Computed values

- amorphous In-Zn-O with In:Zn = 1:5, Zn atom (bonded to 4 O at 1.95 to 2.11 Å), quenched sample no. 4, free of defects: HSE06 on r²SCAN geometries (remark: such values missed their lab check; a learned potential made the glass) zinc-67 quadrupolar coupling C_Q 29.5 MHz
- amorphous Ga-Zn oxide (Ga:Zn = 1:2), Zn atom (bonded to 4 O; 2.48 Å from the defect) at interstitial H (charge -1; as a hydroxyl; nearest metals Zn at 2.5 Å, Ga at 2.5 Å, Zn at 2.6 Å, Zn at 2.7 Å and Zn at 3.0 Å): LAK on r²SCAN geometries (remark: such values missed their lab check; a learned potential made the glass; metals trap two of the electrons, and in HSE06 such forms are almost never as stable as charge +1; includes a lasting rearrangement of the glass) zinc-67 quadrupolar coupling C_Q 29.1 MHz
- non-crystalline In–Ga–Zn oxide with [In]:[Ga]:[Zn] = 1:1:4, Zn atom (bonded to 4 O; 3.86 Å from the defect) at an O vacancy with one H 4.2 Å away (charge -1; as H on metal; the missing O was bonded to 1 In and 3 Zn; the metals nearest to the vacant site are Ga at 1.5 Å, In at 1.8 Å, Zn at 2.5 Å, Zn at 2.6 Å and Zn at 3.3 Å): r²SCAN (remark: such values missed their lab check; a learned potential made the glass; metals trap two of the electrons, and in HSE06 such forms are almost never as stable as charge +1; the sign means little, as η is near 1) zinc-67 quadrupolar coupling C_Q 21.5 MHz, quadrupolar asymmetry 0.93
- amorphous Ga-Zn-O with Ga:Zn = 1:1, Zn atom (bonded to 4 O; 3.74 Å from the defect) at an O vacancy (charge 0; the missing O was bonded to 1 Ga and 2 Zn; nearest metals Zn at 1.4 Å, Ga at 1.7 Å, Zn at 1.9 Å, Ga at 3.1 Å and Ga at 3.4 Å): r²SCAN (remark: such values missed their lab check; a learned potential made the glass) zinc-67 quadrupolar coupling C_Q 38.3 MHz, quadrupolar asymmetry 0.12
- non-crystalline In–Ga–Zn oxide with [In]:[Ga]:[Zn] = 1:2:1, Zn atom (with a share of the trapped electrons; neighbours O at 1.94, 2.01 and 2.02 Å; nearest metal Ga at 2.44 Å; 1.58 Å from the defect) at an O vacancy holding one H (charge -1; as H on metal; the missing O was bonded to 2 In and 1 Ga; nearest metals Zn at 1.6 Å, Ga at 1.7 Å, In at 2.3 Å, In at 2.5 Å and In at 3.7 Å): r²SCAN (remark: such values missed their lab check; a learned potential made the glass; metals trap two of the electrons, and in HSE06 such forms are almost never as stable as charge +1; the sign means little, as η is near 1) zinc-67 quadrupolar coupling C_Q 18.3 MHz, quadrupolar asymmetry 0.89
- amorphous In-Zn-O with In:Zn = 1:2, Zn atom (bonded to 4 O; to 5 O without the defect; 2.21 Å from the defect) at an O vacancy (charge +2; the missing O was bonded to 1 In and 3 Zn; nearest metals Zn at 1.6 Å, Zn at 2.2 Å, Zn at 2.2 Å, In at 3.2 Å and In at 3.3 Å): LAK on r²SCAN geometries (remark: such values missed their lab check; a learned potential made the glass; includes a lasting rearrangement of the glass) zinc-67 quadrupolar coupling C_Q 16.7 MHz
- non-crystalline In–Ga–Zn oxide with [In]:[Ga]:[Zn] = 3:2:1, Zn atom (bonded to 5 O at 1.95 to 2.20 Å), quenched sample no. 3, free of defects: r²SCAN (remark: such values missed their lab check; a learned potential made the glass) zinc-67 quadrupolar coupling C_Q -14.3 MHz, quadrupolar asymmetry 0.75
- amorphous Ga-Zn oxide (Ga:Zn = 2:1), Zn atom (bonded to 6 O; 3.82 Å from the defect) at interstitial H (charge -1; as H on metal; nearest metals Ga at 1.7 Å, Zn at 1.8 Å, Ga at 2.2 Å, Zn at 3.0 Å and Ga at 3.1 Å): r²SCAN (remark: such values missed their lab check; a learned potential made the glass; usually not the lowest form at this charge) zinc-67 quadrupolar coupling C_Q 9.2 MHz, quadrupolar asymmetry 0.49
- non-crystalline In–Ga–Zn oxide with [In]:[Ga]:[Zn] = 2:1:3, Zn atom (bonded to 4 O and 1 H; to 4 O without the defect; 2.09 Å from the defect) at an O vacancy holding one H (charge -1; as H on metal; the missing O was bonded to 1 In and 2 Zn; nearest metals Zn at 1.2 Å, In at 1.8 Å, Zn at 2.0 Å, Zn at 3.2 Å and Zn at 3.3 Å): HSE06 on r²SCAN geometries (remark: such values missed their lab check; a learned potential made the glass; it may ionize in a larger cell; metals trap two of the electrons, and in HSE06 such forms are almost never as stable as charge +1) zinc-67 quadrupolar coupling C_Q -20.7 MHz
- amorphous Ga-Zn-O with Ga:Zn = 1:5, Zn atom (bonded to 4 O; to 5 O without the defect; 2.23 Å from the defect) at an O vacancy (charge +2; the missing O was bonded to 4 Zn; nearest metals Zn at 2.0 Å, Zn at 2.2 Å, Zn at 2.6 Å, Zn at 2.9 Å and Zn at 3.3 Å): LAK on r²SCAN geometries (remark: such values missed their lab check; a learned potential made the glass) zinc-67 quadrupolar coupling C_Q 10.5 MHz
- amorphous In-Ga-Zn oxide (In:Ga:Zn = 1:1:2), Zn atom (bonded to 4 O at 1.88 to 2.39 Å), defect-free, quenched sample 7: r²SCAN (remark: such values missed their lab check; a learned potential made the glass) zinc-67 quadrupolar coupling C_Q 55.0 MHz, quadrupolar asymmetry 0.30
- amorphous In-Zn-O with In:Zn = 2:1, Zn atom (bonded to 5 O; to 4 O without the defect; 2.42 Å from the defect) at interstitial H (charge +1; as a hydroxyl; nearest metals Zn at 2.4 Å, In at 2.6 Å, In at 2.8 Å, In at 2.8 Å and In at 3.4 Å): r²SCAN (remark: such values missed their lab check; a learned potential made the glass; includes a lasting rearrangement of the glass) zinc-67 quadrupolar coupling C_Q 18.4 MHz, quadrupolar asymmetry 0.24
- amorphous InGaZnO4 (cooled at 3 K/ps), Zn atom (bonded to 5 O; 3.18 Å from the defect) at an O vacancy (charge +2; the missing O was bonded to 2 In and 1 Ga; nearest metals Ga at 2.3 Å, In at 2.5 Å, Zn at 2.6 Å, In at 2.9 Å and Zn at 3.2 Å): r²SCAN (remark: such values missed their lab check; a learned potential made the glass; includes a lasting rearrangement of the glass) zinc-67 quadrupolar coupling C_Q 21.1 MHz, quadrupolar asymmetry 0.82
- amorphous In-Ga-Zn oxide (In:Ga:Zn = 1:3:2), Zn atom (bonded to 4 O; 3.59 Å from the defect) at an O vacancy with one H 3.6 Å away (charge -1; as H on metal; the missing O was bonded to 1 Ga and 3 Zn; the metals nearest to the vacant site are Zn at 1.2 Å, Ga at 1.6 Å, Zn at 2.4 Å, Ga at 3.0 Å and Ga at 3.5 Å): r²SCAN (remark: such values missed their lab check; a learned potential made the glass; metals trap two of the electrons, and in HSE06 such forms are almost never as stable as charge +1) zinc-67 quadrupolar coupling C_Q 14.8 MHz, quadrupolar asymmetry 0.64
- amorphous In-Zn-O with In:Zn = 1:3, Zn atom (bonded to 4 O; 3.63 Å from the defect) at an O vacancy holding one H (charge -1; as H on metal; the missing O was bonded to 1 In and 3 Zn; nearest metals In at 1.7 Å, Zn at 1.9 Å, Zn at 2.0 Å, Zn at 2.2 Å and Zn at 3.1 Å): LAK on r²SCAN geometries (remark: such values missed their lab check; a learned potential made the glass; it may ionize in a larger cell; metals trap two of the electrons, and in HSE06 such forms are almost never as stable as charge +1; the sign means little, as η is near 1) zinc-67 quadrupolar coupling C_Q 20.5 MHz
- non-crystalline In–Ga–Zn oxide with [In]:[Ga]:[Zn] = 1:3:6, Zn atom (bonded to 4 O at 1.92 to 2.04 Å), quenched sample no. 8, free of defects: HSE06 on r²SCAN geometries (remark: such values missed their lab check; a learned potential made the glass) zinc-67 quadrupolar coupling C_Q -18.1 MHz
- non-crystalline In–Ga–Zn oxide with [In]:[Ga]:[Zn] = 5:1:6, Zn atom (bonded to 4 O; 3.41 Å from the defect) at an O vacancy (charge +2; the missing O was bonded to 3 In and 1 Ga; nearest metals In at 2.4 Å, In at 2.5 Å, Ga at 2.6 Å, In at 2.8 Å and Zn at 3.4 Å): LAK on r²SCAN geometries (remark: such values missed their lab check; a learned potential made the glass) zinc-67 quadrupolar coupling C_Q 17.3 MHz